First-principles data

At the r2SCAN level, the (110) surface of CaYO(BO3) (Pnma) shows a surface energy of 0.91 J m⁻².
According to r2SCAN, the neutral V_Ir defect in cubic Ca2Ir (Fm-3m) has a vacancy-induced change in total magnetic moment of 0.00 μB.
According to HSE06+D3, rhombohedral Bi3AsTe3 (R3m) has a net spin moment of 0.00 μ_B/atom.
According to PBEsol, the (10-10) hexagonal V2InN surface (P63/mmc) has a surface energy of 1.60 J m⁻².
At the r2SCAN level, tetragonal SrLa2Ta2N6 (I4/mmm) shows a K_0 of 141 GPa.
At the r2SCAN level, the (103) surface of Cr3AlB4 (Pmmm) shows a surface energy of 2.07 J m⁻².
At the r2SCAN level, the (011) orthorhombic Ir11Zn6B5 surface (Pmm2) shows a surface energy of 1.97 J m⁻².
According to r2SCAN, SrAu2SnS4 (C2221) has a volume of 24.7 Å³/atom.